Relaxed structures from a DFT study of V on Ag's site at the 1/2⟨110⟩ edge dislocation in Ag (Fm-3m)

They can include metastable forms and reference structures, such as a clean host or a free molecule. Learned potentials proposed many of the starting structures, and made any amorphous part.

The defect in the dipole's cell (Ag743V, net moment 2.9 μB), relaxed in PBEsol with the first 496 atoms held:
744
Lattice="44.7243 0 0 0.0742 28.0606 2.4825 0 0 9.93" pbc="T T T"
Ag 2.851 1.278 0.74
Ag 17.828 1.309 0.727
Ag 5.831 1.37 0.713
Ag 8.823 1.406 0.7
Ag 11.834 1.407 0.698
Ag 14.84 1.382 0.706
Ag 26.768 0.944 0.816
Ag 29.738 0.881 0.825
Ag 32.713 0.858 0.827
Ag 35.686 0.871 0.828
Ag 38.652 0.923 0.821
Ag 41.619 1.02 0.801
Ag 23.794 1.052 0.793
Ag 44.594 1.149 0.772
Ag 20.813 1.187 0.76
Ag 2.205 8.219 0.763
Ag 18.615 8.267 0.823
Ag 4.942 8.344 0.886
Ag 15.89 8.344 0.969
Ag 7.666 8.354 1.034
Ag 10.408 8.318 1.119
Ag 13.159 8.323 1.093
Ag 7.291 3.689 1.427
Ag 10.323 3.689 1.405
Ag 13.361 3.683 1.412
Ag 16.388 3.652 1.448
Ag 22.384 3.413 1.539
Ag 1.283 3.509 1.516
Ag 19.396 3.549 1.497
Ag 4.277 3.631 1.471
Ag 28.304 3.215 1.581
Ag 31.247 3.175 1.585
Ag 34.188 3.17 1.587
Ag 37.128 3.201 1.586
Ag 25.353 3.294 1.567
Ag 40.073 3.27 1.574
Ag 43.03 3.377 1.551
Ag 42.62 10.367 1.566
Ag 0.684 10.513 1.605
Ag 3.462 10.659 1.667
Ag 6.243 10.733 1.748
Ag 17.342 10.686 1.708
Ag 42.49 17.479 1.653
Ag 0.55 17.631 1.697
Ag 3.353 17.748 1.724
Ag 6.171 17.817 1.743
Ag 14.646 17.824 1.748
Ag 17.464 17.769 1.726
Ag 9.02 10.729 1.817
Ag 11.79 10.718 1.832
Ag 14.562 10.723 1.789
Ag 8.997 17.844 1.758
Ag 11.822 17.844 1.761
Ag 8.808 5.973 2.09
Ag 11.844 5.965 2.076
Ag 14.892 5.957 2.115
Ag 17.975 5.896 2.209
Ag 5.738 5.956 2.161
Ag 41.464 5.625 2.344
Ag 44.409 5.737 2.311
Ag 21.005 5.773 2.288
Ag 2.676 5.865 2.253
Ag 38.542 5.545 2.361
Ag 43.964 12.809 2.443
Ag 7.437 27.154 2.445
Ag 10.408 27.176 2.444
Ag 13.383 27.163 2.445
Ag 2.026 12.96 2.481
Ag 4.818 13.067 2.527
Ag 40.976 19.775 2.482
Ag 40.269 26.726 2.541
Ag 25.29 26.754 2.535
Ag 43.249 26.849 2.509
Ag 22.306 26.885 2.501
Ag 1.503 26.981 2.479
Ag 19.326 27.015 2.471
Ag 4.472 27.089 2.455
Ag 16.354 27.112 2.452
Ag 7.614 13.105 2.576
Ag 10.404 13.104 2.605
Ag 13.193 13.098 2.594
Ag 15.985 13.076 2.55
Ag 43.745 19.926 2.555
Ag 1.839 20.052 2.575
Ag 4.688 20.14 2.578
Ag 18.983 20.08 2.573
Ag 7.549 20.188 2.581
Ag 10.413 20.203 2.584
Ag 13.275 20.193 2.583
Ag 16.134 20.155 2.579
Ag 31.277 26.631 2.572
Ag 34.289 26.625 2.573
Ag 37.287 26.649 2.564
Ag 28.276 26.666 2.561
Ag 1.36 1.215 3.238
Ag 4.34 1.331 3.207
Ag 19.32 1.252 3.226
Ag 7.325 1.394 3.187
Ag 10.328 1.41 3.181
Ag 13.339 1.399 3.183
Ag 16.335 1.353 3.197
Ag 39.893 7.911 3.177
Ag 42.737 8.008 3.181
Ag 0.821 8.142 3.21
Ag 28.253 0.907 3.305
Ag 31.225 0.865 3.309
Ag 34.2 0.86 3.31
Ag 37.169 0.891 3.308
Ag 25.282 0.993 3.289
Ag 40.134 0.966 3.295
Ag 22.304 1.118 3.26
Ag 43.105 1.082 3.269
Ag 19.987 8.192 3.252
Ag 3.578 8.291 3.299
Ag 42.539 15.107 3.282
Ag 0.601 15.26 3.319
Ag 17.251 8.322 3.375
Ag 6.304 8.363 3.445
Ag 3.395 15.386 3.351
Ag 17.415 15.407 3.36
Ag 6.198 15.457 3.383
Ag 9.004 15.478 3.409
Ag 11.808 15.476 3.415
Ag 14.612 15.46 3.395
Ag 0.195 22.325 3.434
Ag 3.134 22.431 3.405
Ag 20.63 22.358 3.43
Ag 6.052 22.502 3.391
Ag 8.961 22.537 3.387
Ag 11.866 22.54 3.388
Ag 14.774 22.515 3.392
Ag 17.692 22.455 3.404
Ag 14.527 8.338 3.522
Ag 41.941 22.197 3.485
Ag 9.034 8.334 3.572
Ag 11.785 8.315 3.603
Ag 5.781 3.67 3.93
Ag 8.806 3.692 3.894
Ag 11.843 3.686 3.887
Ag 14.876 3.675 3.91
Ag 23.871 3.349 4.037
Ag 41.549 3.32 4.047
Ag 44.516 3.442 4.017
Ag 20.892 3.481 4.002
Ag 2.778 3.575 3.977
Ag 17.894 3.609 3.955
Ag 41.218 10.309 4.035
Ag 26.83 3.249 4.058
Ag 29.776 3.19 4.066
Ag 32.718 3.168 4.068
Ag 35.658 3.181 4.069
Ag 38.599 3.23 4.064
Ag 44.016 10.436 4.065
Ag 2.073 10.59 4.115
Ag 18.733 10.634 4.151
Ag 4.852 10.708 4.189
Ag 15.952 10.715 4.233
Ag 43.88 17.557 4.16
Ag 1.949 17.695 4.195
Ag 4.76 17.789 4.216
Ag 7.584 17.835 4.234
Ag 10.41 17.846 4.244
Ag 13.234 17.837 4.239
Ag 16.056 17.802 4.22
Ag 22.225 24.591 4.223
Ag 43.327 24.556 4.23
Ag 1.575 24.684 4.197
Ag 19.252 24.716 4.192
Ag 4.529 24.784 4.176
Ag 7.472 24.844 4.168
Ag 16.298 24.805 4.175
Ag 10.412 24.866 4.168
Ag 13.353 24.854 4.169
Ag 7.633 10.738 4.27
Ag 10.406 10.721 4.314
Ag 13.175 10.72 4.3
Ag 37.328 24.352 4.319
Ag 40.337 24.427 4.273
Ag 16.433 5.937 4.64
Ag 7.278 5.972 4.6
Ag 10.327 5.968 4.559
Ag 13.363 5.963 4.571
Ag 19.499 5.839 4.736
Ag 4.199 5.92 4.693
Ag 37.086 5.52 4.848
Ag 40.001 5.581 4.837
Ag 22.495 5.708 4.795
Ag 42.932 5.678 4.812
Ag 1.173 5.801 4.769
Ag 42.57 12.736 4.909
Ag 0.633 12.886 4.944
Ag 2.988 27.04 4.948
Ag 5.954 27.127 4.931
Ag 14.869 27.143 4.93
Ag 17.839 27.069 4.942
Ag 8.922 27.17 4.926
Ag 11.896 27.174 4.927
Ag 3.421 13.022 4.986
Ag 17.383 13.045 5.007
Ag 6.216 13.094 5.035
Ag 42.354 19.851 5.01
Ag 26.782 26.703 5.033
Ag 38.779 26.68 5.037
Ag 23.798 26.817 5.001
Ag 41.759 26.784 5.008
Ag 44.739 26.916 4.976
Ag 20.815 26.952 4.968
Ag 9.01 13.107 5.078
Ag 11.798 13.101 5.087
Ag 14.588 13.092 5.058
Ag 0.425 19.994 5.052
Ag 3.261 20.101 5.06
Ag 17.561 20.123 5.059
Ag 6.118 20.168 5.062
Ag 8.981 20.199 5.065
Ag 11.844 20.201 5.067
Ag 14.705 20.178 5.064
Ag 29.774 26.643 5.051
Ag 32.783 26.625 5.056
Ag 35.791 26.632 5.053
Ag 44.594 1.149 5.736
Ag 20.813 1.187 5.725
Ag 2.851 1.278 5.705
Ag 17.828 1.309 5.692
Ag 5.831 1.37 5.678
Ag 8.823 1.406 5.665
Ag 11.834 1.407 5.663
Ag 14.84 1.382 5.671
Ag 41.318 7.954 5.66
Ag 44.147 8.07 5.673
Ag 2.206 8.219 5.728
Ag 26.768 0.944 5.781
Ag 29.738 0.881 5.79
Ag 32.713 0.858 5.792
Ag 35.686 0.87 5.793
Ag 38.651 0.923 5.786
Ag 41.619 1.02 5.766
Ag 23.794 1.052 5.758
Ag 18.615 8.267 5.788
Ag 43.932 15.184 5.784
Ag 1.997 15.329 5.818
Ag 4.796 15.429 5.849
Ag 4.942 8.344 5.851
Ag 15.89 8.344 5.934
Ag 16.013 15.44 5.86
Ag 7.601 15.472 5.88
Ag 10.407 15.479 5.898
Ag 13.21 15.471 5.89
Ag 43.437 22.262 5.939
Ag 1.668 22.382 5.9
Ag 19.157 22.411 5.897
Ag 4.594 22.471 5.879
Ag 7.507 22.523 5.871
Ag 10.414 22.542 5.87
Ag 13.32 22.531 5.872
Ag 16.231 22.489 5.879
Ag 7.666 8.354 5.999
Ag 40.428 22.137 6.005
Ag 10.408 8.318 6.084
Ag 13.159 8.323 6.058
Ag 4.277 3.631 6.436
Ag 7.291 3.689 6.392
Ag 10.324 3.689 6.37
Ag 13.361 3.683 6.378
Ag 16.388 3.652 6.413
Ag 28.304 3.215 6.546
Ag 25.353 3.294 6.532
Ag 40.073 3.27 6.54
Ag 22.384 3.413 6.504
Ag 43.03 3.377 6.516
Ag 1.283 3.509 6.481
Ag 19.396 3.549 6.462
Ag 42.62 10.367 6.531
Ag 31.247 3.175 6.55
Ag 34.188 3.17 6.552
Ag 37.128 3.201 6.55
Ag 0.684 10.512 6.57
Ag 3.462 10.659 6.632
Ag 42.49 17.479 6.618
Ag 8.942 24.859 6.65
Ag 6.243 10.733 6.713
Ag 17.343 10.687 6.673
Ag 0.55 17.631 6.662
Ag 3.353 17.748 6.689
Ag 6.171 17.817 6.708
Ag 8.997 17.844 6.723
Ag 11.822 17.844 6.725
Ag 14.646 17.824 6.713
Ag 17.464 17.769 6.691
Ag 41.834 24.489 6.733
Ag 0.092 24.622 6.695
Ag 3.054 24.738 6.667
Ag 20.736 24.657 6.689
Ag 6.001 24.819 6.653
Ag 14.825 24.834 6.654
Ag 17.773 24.765 6.664
Ag 11.883 24.864 6.651
Ag 9.02 10.73 6.781
Ag 11.79 10.718 6.797
Ag 14.563 10.723 6.754
Ag 38.835 24.379 6.779
Ag 11.843 5.965 7.041
Ag 5.738 5.956 7.126
Ag 8.807 5.973 7.055
Ag 14.893 5.957 7.08
Ag 2.676 5.865 7.218
Ag 17.974 5.896 7.174
Ag 38.542 5.546 7.326
Ag 41.464 5.625 7.309
Ag 44.409 5.737 7.276
Ag 21.005 5.773 7.252
Ag 43.964 12.809 7.408
Ag 2.026 12.96 7.446
Ag 40.976 19.775 7.447
Ag 1.503 26.981 7.444
Ag 19.326 27.015 7.436
Ag 4.472 27.089 7.42
Ag 16.354 27.112 7.416
Ag 7.437 27.154 7.41
Ag 10.408 27.176 7.409
Ag 13.383 27.163 7.411
Ag 4.818 13.067 7.492
Ag 7.614 13.105 7.541
Ag 15.985 13.076 7.515
Ag 43.745 19.926 7.52
Ag 1.839 20.052 7.54
Ag 4.688 20.14 7.543
Ag 18.983 20.08 7.538
Ag 7.549 20.188 7.546
Ag 10.413 20.203 7.549
Ag 13.275 20.193 7.548
Ag 16.134 20.155 7.544
Ag 31.277 26.631 7.537
Ag 34.289 26.625 7.538
Ag 37.287 26.649 7.529
Ag 28.276 26.666 7.526
Ag 40.269 26.726 7.506
Ag 25.29 26.754 7.5
Ag 43.249 26.849 7.474
Ag 22.306 26.885 7.466
Ag 10.404 13.104 7.57
Ag 13.192 13.098 7.559
Ag 10.327 1.41 8.146
Ag 13.339 1.398 8.148
Ag 39.893 7.911 8.141
Ag 42.737 8.008 8.146
Ag 22.304 1.118 8.225
Ag 43.105 1.082 8.234
Ag 1.36 1.215 8.203
Ag 4.34 1.331 8.172
Ag 19.32 1.252 8.191
Ag 7.325 1.394 8.152
Ag 16.335 1.353 8.162
Ag 0.821 8.142 8.175
Ag 19.987 8.192 8.217
Ag 42.539 15.107 8.247
Ag 28.253 0.907 8.27
Ag 31.225 0.865 8.274
Ag 34.2 0.86 8.275
Ag 37.169 0.891 8.273
Ag 25.282 0.993 8.254
Ag 40.134 0.966 8.26
Ag 3.578 8.291 8.264
Ag 17.251 8.322 8.34
Ag 0.601 15.26 8.284
Ag 3.395 15.386 8.316
Ag 17.414 15.407 8.325
Ag 6.198 15.457 8.348
Ag 6.304 8.363 8.41
Ag 9.004 15.478 8.374
Ag 11.808 15.476 8.38
Ag 14.612 15.46 8.36
Ag 41.941 22.198 8.45
Ag 0.196 22.325 8.399
Ag 3.134 22.43 8.37
Ag 20.63 22.358 8.395
Ag 6.052 22.502 8.356
Ag 8.961 22.537 8.352
Ag 11.866 22.54 8.353
Ag 14.774 22.515 8.357
Ag 17.692 22.455 8.369
Ag 9.034 8.333 8.537
Ag 14.527 8.338 8.487
Ag 11.785 8.315 8.568
Ag 2.778 3.575 8.942
Ag 17.894 3.609 8.92
Ag 5.782 3.67 8.895
Ag 8.805 3.692 8.86
Ag 11.843 3.686 8.852
Ag 14.877 3.675 8.874
Ag 26.83 3.249 9.023
Ag 29.776 3.19 9.031
Ag 32.718 3.168 9.033
Ag 35.658 3.181 9.034
Ag 38.599 3.23 9.029
Ag 23.871 3.349 9.002
Ag 41.55 3.319 9.012
Ag 44.516 3.442 8.982
Ag 20.893 3.481 8.967
Ag 41.218 10.309 9
Ag 44.016 10.436 9.03
Ag 2.073 10.59 9.08
Ag 18.732 10.634 9.116
Ag 43.88 17.557 9.124
Ag 4.529 24.783 9.141
Ag 7.472 24.844 9.133
Ag 16.298 24.805 9.14
Ag 10.413 24.866 9.133
Ag 13.353 24.854 9.134
Ag 4.852 10.708 9.154
Ag 7.633 10.737 9.235
Ag 15.952 10.715 9.198
Ag 1.949 17.695 9.159
Ag 4.761 17.789 9.18
Ag 7.584 17.835 9.198
Ag 10.41 17.847 9.208
Ag 13.234 17.837 9.203
Ag 16.056 17.802 9.184
Ag 40.337 24.427 9.238
Ag 22.225 24.591 9.188
Ag 43.327 24.556 9.195
Ag 1.575 24.684 9.162
Ag 19.252 24.716 9.157
Ag 10.405 10.721 9.279
Ag 13.175 10.721 9.265
Ag 37.328 24.352 9.284
Ag 10.328 5.968 9.524
Ag 13.363 5.963 9.535
Ag 16.434 5.937 9.606
Ag 7.278 5.973 9.566
Ag 1.173 5.801 9.734
Ag 19.5 5.839 9.701
Ag 4.199 5.92 9.658
Ag 37.086 5.52 9.813
Ag 40.001 5.581 9.802
Ag 22.495 5.708 9.76
Ag 42.932 5.678 9.777
Ag 42.57 12.736 9.874
Ag 0.633 12.886 9.909
Ag 44.739 26.916 9.94
Ag 2.988 27.04 9.912
Ag 20.815 26.952 9.932
Ag 5.954 27.127 9.895
Ag 14.869 27.143 9.894
Ag 17.839 27.069 9.906
Ag 8.921 27.17 9.89
Ag 11.896 27.174 9.892
Ag 3.421 13.022 9.951
Ag 17.383 13.045 9.972
Ag 6.216 13.094 10
Ag 9.01 13.106 10.043
Ag 14.588 13.092 10.023
Ag 42.354 19.851 9.974
Ag 0.425 19.994 10.016
Ag 3.261 20.101 10.024
Ag 17.561 20.123 10.023
Ag 6.118 20.168 10.026
Ag 8.981 20.199 10.029
Ag 11.844 20.201 10.031
Ag 14.705 20.178 10.028
Ag 29.774 26.643 10.015
Ag 32.783 26.625 10.02
Ag 35.791 26.632 10.017
Ag 26.782 26.703 9.997
Ag 38.779 26.68 10.001
Ag 23.798 26.817 9.965
Ag 41.759 26.784 9.972
Ag 11.798 13.101 10.052
Ag 41.318 7.954 10.625
Ag 44.147 8.07 10.638
Ag 43.932 15.184 10.748
Ag 1.997 15.329 10.782
Ag 4.796 15.429 10.813
Ag 16.014 15.439 10.824
Ag 7.601 15.472 10.844
Ag 4.595 22.471 10.843
Ag 7.507 22.523 10.835
Ag 10.414 22.542 10.834
Ag 13.32 22.531 10.836
Ag 16.231 22.489 10.843
Ag 10.406 15.479 10.862
Ag 13.21 15.471 10.854
Ag 43.437 22.262 10.903
Ag 1.668 22.382 10.864
Ag 19.158 22.411 10.861
Ag 40.428 22.137 10.969
Ag 3.054 24.739 11.631
Ag 6.002 24.819 11.617
Ag 14.825 24.834 11.618
Ag 17.773 24.765 11.628
Ag 8.943 24.859 11.614
Ag 11.883 24.864 11.615
Ag 38.835 24.379 11.743
Ag 41.834 24.489 11.697
Ag 0.092 24.622 11.659
Ag 20.736 24.657 11.653
Ag 21.371 8.113 0.733
Ag 28.518 10.228 1.527
Ag 31.338 10.2 1.511
Ag 34.164 10.189 1.51
Ag 36.991 10.206 1.525
Ag 39.812 10.262 1.542
Ag 25.703 10.289 1.552
Ag 22.903 10.406 1.586
Ag 20.121 10.562 1.634
Ag 39.711 17.345 1.583
Ag 25.836 17.371 1.587
Ag 23.056 17.514 1.652
Ag 20.27 17.664 1.696
Ag 30.027 19.693 2.206
Ag 32.774 19.718 2.15
Ag 35.52 19.689 2.205
Ag 23.972 5.65 2.331
Ag 29.959 12.586 2.341
Ag 32.762 12.556 2.337
Ag 35.565 12.558 2.349
Ag 27.301 19.697 2.348
Ag 38.246 19.674 2.345
Ag 29.819 5.513 2.362
Ag 32.725 5.494 2.365
Ag 35.632 5.502 2.366
Ag 26.906 5.564 2.353
Ag 27.155 12.611 2.385
Ag 38.372 12.588 2.379
Ag 24.358 12.707 2.421
Ag 41.174 12.672 2.411
Ag 21.567 12.853 2.458
Ag 18.779 12.996 2.5
Ag 24.572 19.805 2.48
Ag 21.803 19.96 2.551
Ag 31.369 14.937 3.14
Ag 34.159 14.929 3.147
Ag 31.307 7.84 3.169
Ag 34.17 7.832 3.17
Ag 25.595 7.933 3.179
Ag 28.448 7.87 3.172
Ag 37.033 7.855 3.174
Ag 22.769 8.043 3.195
Ag 36.951 14.932 3.189
Ag 25.791 15.013 3.237
Ag 28.59 14.951 3.178
Ag 39.748 14.985 3.237
Ag 23.001 15.145 3.288
Ag 20.213 15.297 3.324
Ag 23.61 22.23 3.48
Ag 26.655 22.119 3.568
Ag 38.895 22.091 3.57
Ag 29.736 22.068 3.653
Ag 32.778 22.069 3.68
Ag 35.818 22.059 3.653
Ag 32.771 17.314 3.923
Ag 29.928 10.206 4.001
Ag 32.751 10.19 3.991
Ag 35.576 10.195 3.999
Ag 38.402 10.229 4.015
Ag 24.302 10.343 4.05
Ag 27.109 10.25 4.021
Ag 27.224 17.329 4.03
Ag 30.001 17.311 3.956
Ag 35.542 17.299 3.95
Ag 38.321 17.309 4.024
Ag 21.511 10.483 4.09
Ag 24.444 17.437 4.104
Ag 41.102 17.404 4.103
Ag 21.664 17.594 4.159
Ag 18.869 17.723 4.194
Ag 31.26 24.349 4.345
Ag 34.3 24.343 4.347
Ag 28.232 24.369 4.315
Ag 25.218 24.457 4.268
Ag 31.398 19.715 4.648
Ag 34.149 19.708 4.645
Ag 28.364 5.533 4.841
Ag 31.273 5.498 4.846
Ag 34.179 5.493 4.849
Ag 25.442 5.601 4.827
Ag 28.557 12.588 4.846
Ag 31.358 12.564 4.82
Ag 34.162 12.556 4.823
Ag 36.968 12.568 4.845
Ag 28.663 19.687 4.756
Ag 36.885 19.673 4.753
Ag 39.773 12.623 4.878
Ag 25.756 12.652 4.886
Ag 22.961 12.776 4.922
Ag 25.94 19.737 4.902
Ag 39.609 19.71 4.901
Ag 20.174 12.929 4.961
Ag 23.194 19.885 5.008
Ag 20.398 20.025 5.047
Ag 32.769 14.931 5.631
Ag 35.553 14.927 5.649
Ag 29.877 7.847 5.654
Ag 32.738 7.833 5.651
Ag 35.601 7.841 5.654
Ag 27.02 7.896 5.658
Ag 38.464 7.878 5.658
Ag 24.178 7.983 5.667
Ag 21.371 8.113 5.698
Ag 29.979 14.938 5.651
Ag 27.184 14.972 5.699
Ag 38.351 14.95 5.695
Ag 41.145 15.039 5.743
Ag 24.396 15.072 5.749
Ag 21.607 15.223 5.788
Ag 18.815 15.359 5.824
Ag 22.113 22.297 5.933
Ag 25.125 22.166 6.002
Ag 28.2 22.085 6.098
Ag 37.353 22.067 6.101
Ag 31.26 22.07 6.155
Ag 34.292 22.061 6.156
Ag 31.386 17.311 6.417
Ag 34.155 17.308 6.411
Ag 28.518 10.224 6.492
Ag 31.339 10.196 6.476
Ag 34.164 10.189 6.477
Ag 36.99 10.206 6.488
Ag 25.703 10.289 6.518
Ag 39.812 10.262 6.507
Ag 22.904 10.407 6.55
Ag 28.614 17.309 6.475
Ag 36.931 17.296 6.466
Ag 39.712 17.345 6.548
Ag 20.122 10.562 6.6
Ag 25.833 17.372 6.551
Ag 23.055 17.515 6.617
Ag 20.268 17.664 6.661
Ag 23.72 24.52 6.726
Ag 32.78 24.346 6.833
Ag 35.815 24.341 6.818
Ag 26.723 24.403 6.775
Ag 29.744 24.352 6.818
Ag 32.773 19.717 7.116
Ag 30.027 19.699 7.172
Ag 35.52 19.689 7.171
Ag 29.819 5.511 7.328
Ag 32.725 5.493 7.331
Ag 35.632 5.502 7.331
Ag 26.906 5.563 7.319
Ag 23.972 5.65 7.296
Ag 27.156 12.612 7.349
Ag 29.958 12.569 7.314
Ag 32.76 12.558 7.301
Ag 35.565 12.558 7.314
Ag 38.371 12.588 7.344
Ag 27.302 19.697 7.313
Ag 38.247 19.675 7.31
Ag 24.357 12.707 7.386
Ag 41.173 12.673 7.376
Ag 21.568 12.853 7.424
Ag 24.573 19.805 7.446
Ag 18.78 12.996 7.465
Ag 21.802 19.96 7.516
Ag 31.307 7.84 8.134
Ag 34.171 7.83 8.135
Ag 25.594 7.931 8.144
Ag 28.448 7.87 8.137
Ag 37.033 7.855 8.139
Ag 31.367 14.931 8.132
Ag 34.159 14.927 8.122
Ag 22.768 8.043 8.16
Ag 28.588 14.945 8.169
Ag 36.951 14.932 8.151
Ag 25.79 15.013 8.212
Ag 39.748 14.985 8.203
Ag 23.001 15.145 8.251
Ag 20.213 15.297 8.289
Ag 23.61 22.23 8.445
Ag 26.655 22.118 8.533
Ag 38.896 22.092 8.535
Ag 29.736 22.068 8.619
Ag 32.777 22.067 8.645
Ag 35.818 22.059 8.618
Ag 30 17.293 8.931
Ag 32.771 17.315 8.888
Ag 35.541 17.299 8.915
Ag 27.108 10.249 8.986
Ag 29.928 10.209 8.966
Ag 32.752 10.188 8.956
Ag 35.577 10.194 8.964
Ag 38.401 10.229 8.98
Ag 24.301 10.342 9.015
Ag 27.222 17.331 8.994
Ag 38.322 17.309 8.989
Ag 21.511 10.483 9.055
Ag 24.444 17.437 9.07
Ag 41.102 17.404 9.068
Ag 21.663 17.594 9.124
Ag 18.868 17.723 9.159
Ag 25.218 24.456 9.233
Ag 31.26 24.347 9.311
Ag 34.299 24.342 9.313
Ag 28.232 24.367 9.281
Ag 31.397 19.709 9.612
Ag 34.149 19.709 9.612
Ag 28.664 19.682 9.719
Ag 36.885 19.673 9.716
Ag 28.364 5.534 9.806
Ag 31.273 5.499 9.811
Ag 34.178 5.494 9.815
Ag 25.442 5.601 9.793
Ag 28.562 12.6 9.815
Ag 31.354 12.576 9.79
Ag 34.16 12.556 9.787
Ag 36.966 12.568 9.811
Ag 39.773 12.623 9.842
Ag 25.758 12.652 9.85
Ag 22.963 12.776 9.887
Ag 20.175 12.929 9.926
Ag 25.94 19.739 9.869
Ag 39.609 19.71 9.867
Ag 23.193 19.886 9.971
Ag 20.398 20.025 10.013
Ag 32.738 7.835 10.616
Ag 35.602 7.84 10.619
Ag 27.021 7.898 10.623
Ag 29.877 7.852 10.618
Ag 38.465 7.877 10.623
Ag 24.177 7.982 10.632
V 29.979 14.938 10.616
Ag 32.754 14.931 10.595
Ag 35.561 14.926 10.614
Ag 38.354 14.95 10.661
Ag 27.199 14.971 10.663
Ag 41.148 15.039 10.708
Ag 24.388 15.073 10.713
Ag 21.603 15.224 10.754
Ag 18.812 15.36 10.789
Ag 22.112 22.297 10.898
Ag 25.121 22.168 10.967
Ag 28.201 22.081 11.063
Ag 31.259 22.065 11.121
Ag 34.296 22.064 11.121
Ag 37.354 22.066 11.064
Ag 28.618 17.297 11.434
Ag 31.382 17.297 11.379
Ag 34.154 17.307 11.377
Ag 36.929 17.295 11.43
Ag 26.724 24.401 11.739
Ag 23.719 24.522 11.692
Ag 32.779 24.344 11.797
Ag 35.817 24.343 11.783
Ag 29.744 24.351 11.783
